| formula | space group | theory | result |
|---|---|---|---|
| Sc6Mg3O | R-3m | r2SCAN | worst-axis resistivity scaling figure of merit ρ0 × λ 37.3 ×10⁻¹⁶ Ω m²; spin polarization of the current -15 % |
| BiPt2BaAs | P2_1/m | r2SCAN | worst-axis resistivity scaling figure of merit ρ0 × λ 34.5 ×10⁻¹⁶ Ω m² |
| Y2ZrSb3 | I4/mmm | r2SCAN+rVV10 | worst-axis resistivity scaling figure of merit ρ0 × λ 24.3 ×10⁻¹⁶ Ω m² |
| InZr2Sc | P4/mmm | r2SCAN | worst-axis resistivity scaling figure of merit ρ0 × λ 22.8 ×10⁻¹⁶ Ω m² |
| rhombohedral Co7Gd2 | - | r2SCAN | worst-axis resistivity scaling figure of merit ρ0 × λ 25.2 ×10⁻¹⁶ Ω m²; spin polarization of the current -67 % |
| CrFe2Rh3 | Cmmm | r2SCAN | worst-axis resistivity scaling figure of merit ρ0 × λ 21.8 ×10⁻¹⁶ Ω m²; spin polarization of the current 30 % |
| Au2InAl2 | P63/mmc | r2SCAN | worst-axis resistivity scaling figure of merit ρ0 × λ 14.3 ×10⁻¹⁶ Ω m² |
| Zn3Cu8Ni | Pm | r2SCAN | worst-axis resistivity scaling figure of merit ρ0 × λ 9.80 ×10⁻¹⁶ Ω m² |
| Ag2Mg3Sr2 | C2/m | r2SCAN | worst-axis resistivity scaling figure of merit ρ0 × λ 23.0 ×10⁻¹⁶ Ω m² |
| PdNi3TiZr2As4 | Pm | r2SCAN | worst-axis resistivity scaling figure of merit ρ0 × λ 246 ×10⁻¹⁶ Ω m² |
| Ag2ScCa | P4/mmm | r2SCAN | worst-axis resistivity scaling figure of merit ρ0 × λ 11.9 ×10⁻¹⁶ Ω m² |
| Pt3Pd4Mg2 | C2/m | r2SCAN | worst-axis resistivity scaling figure of merit ρ0 × λ 20.8 ×10⁻¹⁶ Ω m² |
| Zn2Au4AgCu | R-3m | r2SCAN | worst-axis resistivity scaling figure of merit ρ0 × λ 12.0 ×10⁻¹⁶ Ω m² |
| AgYSi2 | Cmcm | r2SCAN | worst-axis resistivity scaling figure of merit ρ0 × λ 26.5 ×10⁻¹⁶ Ω m² |
| GaY4Si3 | Pmm2 | r2SCAN | worst-axis resistivity scaling figure of merit ρ0 × λ 78.1 ×10⁻¹⁶ Ω m²; spin polarization of the current 3 % |
| ordered Ba0.5Sr0.5Ag | Amm2 | r2SCAN | worst-axis resistivity scaling figure of merit ρ0 × λ 28.1 ×10⁻¹⁶ Ω m² |